Task: estimate the r²SCAN+rVV10 result for AlN in the flat-layer P6_3/mmc-type hexagonal structure (planarity imposed), 20.8% of cation sites occupied by B (stress-free, one quasi-random Al38B10N48 cell).
Answer: effective coordination of Al atoms 3.9, d_mean(Al), bond length 1.885 Å, effective coordination of B atoms 3.0, d_mean(B), bond length 1.541 Å, effective coordination of N atoms 2.9 and d_mean(N), bond length 1.732 Å

Q: What does r²SCAN on r²SCAN+rVV10 geometries give for a surface Al atom (bonded to 3 N, and to Cl of the adsorbate; 1.9 Å below the adsorbate-free surface's top heavy atom) beside reacted Si2Cl6 (split into Cl5H2NSi2 (with NH2 from the slab, with no bond to the surface) and Cl (on Al)) on AlN(0001), with NH2 on three in four of the top Al atoms and NH3 on the rest (coverage 1.00 per nm²) (remark: the slab has an unscreened polarization field; other products may be lower)?
A: The Al Bader charge (ground state) is 2.39 e and the Q_Bader of Al (final state, incl. core-hole charge) is 2.64 e.

Q: What does LAK on r²SCAN geometries give for a Zn atom (neighbours O at 1.93, 1.95, 1.97 and 2.11 Å; nearest metal Ga at 2.87 Å; 2.52 Å from the defect) at interstitial H (charge +1; as a hydroxyl; nearest metals Zn at 2.5 Å, Zn at 2.5 Å, In at 2.6 Å, In at 2.8 Å and In at 3.1 Å) in amorphous InGaZnO4 (remark: such values missed their lab check; a learned potential made the glass; includes a lasting rearrangement of the glass; the sign means little, as η is near 1)?
A: The ⁶⁷Zn quadrupolar coupling constant C_Q is 20.6 MHz and the η (EFG) is 0.86.

Task: estimate the RPBE//rev-vdW-DF2 result for the reaction SiO* → O* + Si* on Si-terminated NbSi2(10-12) (remark: the surface itself rearranges).
Answer: intrinsic activation energy of the surface step, from the adsorbed reactant 0.42 eV and TS energy vs. gas-phase reactant -1.70 eV

Q: What does PW6B95-D3(BJ)//ωB97X-D3(BJ) give for an intermediate of the gas-phase ligand exchange Ru(EtCp)2 + Al(CH3)3 → Ru(EtCp)(CH3) + Al(EtCp)(CH3)2 (singlet, with both the old and the new bonds) (remark: not checked against measurements)?
A: The H_rel (298 K, separated reactants as zero) is 119.2 kJ/mol.

Task: estimate the r²SCAN result for interstitial-type H defect near the boundary of non-crystalline Al2O3 on non-crystalline In3GaZn2O8 (0.5 Å into the amorphous Al2O3 from interface 2, bonded to 1 O at charge +1, bonded to 1 In + 1 Zn at charge -1) (remark: one site in one model; shallow levels aren't counted; its depth differs with its charge).
Answer: stable charge q between the valence and conduction band edges of a-In3GaZn2O8 1 e

Q: What does scalar-relativistic CCSD(T) give for an isolated pair of neutral N and Ti atoms (lowest electronic state found, spin-unrestricted) (remark: unlike r2SCAN's)?
A: The number of spin-up minus spin-down electrons with the atoms 0.8 Å apart is 1.

Q: What does B3LYP-D4/C-PCM give for the aqueous oxidation of the Si-Si bond of SiH-Si at a corner of a ten-atom cage cut from silicon and capped with H, as on a (111) face (a cluster model of silicon) by H2O2 (3 further explicit waters, etchant at 1 mol/L, one-step oxidation) (remark: this method missed its lab check)?
A: The Gibbs free energy increase at 25 °C between the two points that define the ωB97M-V barrier is 131.8 kJ/mol.

Task: estimate the PBEsol result for rutile TiO2 with 2 Zn for Ti and 4 Ta for Ti in 12 formula units (lowest arrangement found, stress-free, space group Cmm2, the ideal rutile cell's axes a ≤ b, single domain at 0 K and fixed strain) (remark: the same calculation in r2SCAN+rVV10 missed its lab check; undoped rutile TiO2 comes out much too soft).
Answer: isotropic average of the static dielectric tensor 79.9, a-axis static dielectric constant 90.9, static dielectric constant along b 90.9 and zero-frequency relative permittivity for E ∥ c 58.0

Task: estimate the HSE06 on r²SCAN geometries result for an O atom (bonded to 1 In, 1 Ga and 2 Zn; 3.50 Å from the defect) at an O vacancy (charge +2; the missing O was bonded to 1 In and 3 Zn; nearest metals Zn at 2.0 Å, In at 2.3 Å, Zn at 2.4 Å, Zn at 2.5 Å and In at 3.6 Å) in amorphous mixed oxide of indium, gallium and zinc in the atomic proportions 5:1:6 (remark: such values missed their lab check; a learned potential made the glass).
Answer: NQCC C_Q for ¹⁷O -3.63 MHz

Q: What does PBE0-D3(BJ)//ωB97X-D3(BJ) give for the gas-phase ion-pair formation e⁻ + ReO2(OH) → ReO2⁺ + OH⁻ + e⁻ (remark: not checked against measurements; a ground state's spin is unsure)?
A: The thermochemical threshold Eth(0 K) is 12.77 eV.

Task: estimate the HSE06 ΔSCF result for a Si atom (bonded to 4 N at 1.74 to 1.81 Å; 5.2 Å into the amorphous Si3N4 from the interface) in a stack of Si3N4/GaN(1-100) interface (remark: atoms' shifts narrowly missed their lab check; one small model of the interface; the frozen core made Si's shifts 12% too large in test molecules).
Answer: Si 2p CLS vs. mean BE inside a-Si3N4 0.40 eV

Task: estimate the transition-state theory on r²SCAN+rVV10 result for RuO4 adsorbed on a full inhibitor layer of diethyl sulfide (bound by Et2S → C4H9S* + ½ H2; 2.7 per nm²), less one molecule per cell, on clean Cu(111) (1.48 nm² cell, gas at 10 Pa) (remark: not checked against measurements; with estimated vibrations).
Answer: log10 of the equilibrium fractional coverage of the molecular (non-dissociated) precursor state at 250 °C, ignoring its reactions 0.0

Task: estimate the CCSD(T)//ωB97X-D3(BJ) result for the gas-phase dissociative electron attachment e⁻ + ZrMeF3 → ZrF3 + CH3⁻ (remark: not checked against measurements).
Answer: thermochemical threshold Eth(0 K) 3.09 eV

Q: What does ωB97M-V//ωB97X-D3(BJ) give for F⁻ production by DEA to gas-phase PbF2 with PbF as the neutral fragment (remark: not checked against measurements)?
A: The thermochemical threshold Eth(0 K) is 1.08 eV.

Task: estimate the PBE0-D3(BJ)//ωB97X-D3(BJ) result for the dissociation of gaseous IrO(OH)2 into IrO(OH) and OH (remark: not checked against measurements).
Answer: 0 K bond dissociation energy 3.08 eV

Q: What does HSE06 on r²SCAN geometries give for an O atom (bonded to 2 In and 1 Ga at 1.85 to 2.18 Å) in amorphous In-Ga oxide (In:Ga = 3:1) (defect-free, quenched sample 1) (remark: such values missed their lab check; a learned potential made the glass)?
A: The NQCC C_Q for ¹⁷O is 5.74 MHz.

Task: estimate the HSE06 result for InNi2La (Pmma, #51) (r2SCAN structure, axes b < a < c).
Answer: ballistic-limit conductance per cross-sectional area, current crossing the (111) plane 0.437 ×10¹⁵ S/m²

Q: What does scalar-relativistic r²SCAN give for an isolated Ar⁰–Bi⁰ atom pair (lowest electronic state found, classical scattering by the repulsive part of the potential, Ar striking Bi at rest, by laboratory energy) (remark: not checked against measurements)?
A: The nuclear stopping cross section at 119 eV is 163 eV Å², the nuclear stopping cross section at 357 eV is 292 eV Å², the nuclear stopping cross section at 1191 eV is 511 eV Å² and the nuclear stopping cross section at 3573 eV is 780 eV Å².

Task: estimate the rev-vdW-DF2//r²SCAN+rVV10 result for the reaction Pt(MeCp)Me3 → C9H15Pt* + H* (dissociative adsorption) on Ir(111), with a quarter layer of O in fcc hollows (2×2) (1.02 nm² cell) (remark: r2SCAN+rVV10 missed its lab check on barriers).
Answer: activation energy from the adsorbed state 0.99 eV, transition state energy with respect to the isolated reactants -0.20 eV, activation energy for the back reaction 0.38 eV and energetic span δE, max(Ej − Ei) with state j after state i 0.99 eV

Q: What does B3LYP-D4/C-PCM give for Int2 (In(OH)2(H2O)-PH2 + HCl, In–P cleavage, InP cluster model, aq.) (3 further explicit waters, etchant at 1 mol/L, its parts already together, a path on which the metal first binds the new group; at this point: with the bond whole and a new group other than water on the metal)?
A: The interatomic distance r(In-P) for the bond to the departing group is 2.762 Å, the In–Cl bond distance (new bond) is 2.512 Å and the angle of the new bond relative to the bond to the leaving group is 93 °.

Task: estimate the rev-vdW-DF2 result for the band of the antisymmetric Mo-O stretch of O bonded to Mo and Zr (2 modes per cell) at the reacting site after the step O-H* + MoO2Cl2 → O-MoO2Cl* + HCl on hydroxylated (-111) face of monoclinic-phase ZrO2 with bridge-bonded OH at an areal density of 4.5 nm⁻² (1.3 nm² cell) (remark: such values missed their lab check in r2SCAN+rVV10; the product may have lower forms).
Answer: mean harmonic wavenumber weighted by IR intensity 801 cm⁻¹

Task: estimate the optB88-vdW//r²SCAN+rVV10 result for the reaction O-H* + RuO4 → O-RuO3(OH)* on a-Al2O3 (7.2 OH/nm²) (1.11 nm² cell) (remark: r2SCAN+rVV10 missed its lab check on barriers; includes a surface proton's move; one patch of a glass that a learned potential made; other bonds change too; the slab has a lower form).
Answer: activation barrier from the adsorbed state 1.28 eV

Q: What does ωB97M-V/C-PCM//B3LYP-D4 give for the aqueous oxidation of the Si-C bond of SiF3-CH3 (a cluster model of a low-k organosilicate) by H2O2 with F⁻ (3 further explicit waters, etchant at 1 mol/L, its parts already together, multistep oxidation) (remark: this method missed its lab check; the change with temperature is unreliable; probably too high, as this functional overestimates saddles with a long O-O bond)?
A: The log10 of the Eyring rate constant per bond (s⁻¹) at 80 °C and 1 M preassociated etchant is -8.0.